Calculated properties

Ca1 H4 K1 Rb1 (space group I4mm) | PBEsol+D3(BJ) | electron effective mass m*: 0.78 m₀
C4 Cr1 Nb3 (space group Pm-3m), -2% biaxial strain parallel to (001) | DFT (PBEsol) | DOS near EF (about ±0.2 eV): 0.393 states/eV per atom | spin polarisation near the Fermi level: 11.77 % | maximum site-projected spin moment: 1.792 μ_B | energy difference ΔE with respect to the unstrained lattice: 21.76 meV/atom | half-trace of the in-plane stress tensor (compression negative): -17.04 GPa